Computed values

Task: estimate the r²SCAN result for orthorhombic Ti$_{4}$Mo$_{3}$Ir (Pmmm).
Answer: electron-phonon coupling constant λ 0.974 and electrons' mean free path at 300 K 2.825 nm

Task: estimate the r²SCAN result for VMo3N4 (P-6m2) (+1.2% shear strain between [0001] and [1-100]).
Answer: electron-phonon coupling constant λ 0.960 and electrons' mean free path at 300 K 3.409 nm

Q: What does GGA-PBEsol give for cubic Hf$_{3}$InB (Pm$\bar{3}$m) (remark: doubtful: two programs disagree under PBEsol)?
A: The electron-phonon coupling constant λ is 0.456.

Q: What does GGA-PBEsol give for W2TiC3 (Cm)?
A: The electron-phonon coupling constant λ is 0.585 and the electrons' mean free path at 300 K is 3.202 nm.